DFT results

According to r²SCAN, Fe in an interstitial position (Feᵢ) in tantalum aluminum carbide Ta₅Al₃C [#193] has a change of the cell's net moment with one Fe atom added of 2.36 μB.
At the r²SCAN level, Fe in an interstitial position (Feᵢ) in delafossite CuYO₂ [#166] shows a change of the cell's net moment with one Fe atom added of 4 μB.